DFT results

Q: What does DD-PBE0 give for Al substituting for B in RaB2PbO6 in R-3 (1 in 8)?
A: The computed electronic gap between occupied and empty levels is 4.125 eV.

Q: What does SOGGA give for P substituting for Te (next to 2 Cu) in YCuTe2 in P2/m (1 in 16)?
A: The computed electronic gap between occupied and empty levels is 0.000 eV.

Task: estimate the TM result for antimony replacing copper in stannite HgCu2SiTe4 in I-42m (site fraction 1/8).
Answer: computed electronic gap between occupied and empty levels 0.000 eV

Task: estimate the HSE06 hybrid DFT result for lead replacing ruthenium in Al2Ru in Fddd (site fraction 1/8).
Answer: computed electronic gap between occupied and empty levels 0.000 eV

Q: What does r2SCAN+D3(BJ)-ATM give for In2PBi in I-42d (remark: doubtful: the k-points may have missed a band edge, or a crossing of bands)?
A: The computed electronic gap between occupied and empty levels is 0.019 eV.

Task: estimate the HSE06 hybrid DFT result for the neutral fluorine self-interstitial in elpasolite CrNaK2F6 (simulation box of 30 atoms).
Answer: computed electronic gap between occupied and empty levels 3.211 eV, net magnetic moment of the simulation cell (spin only) 8 Bohr magnetons and largest on-site spin moment 2.567 Bohr magnetons

Q: What does HSE03 give for the neutral tellurium self-interstitial in CuKTe in P63/mmc (simulation box of 24 atoms)?
A: The computed electronic gap between occupied and empty levels is 0.705 eV.

Q: What does HSEsol give for Cl substituting for C (site 3 of 8) in 24R-SiC in R3m (3.12% Cl)?
A: The computed electronic gap between occupied and empty levels is 0.000 eV.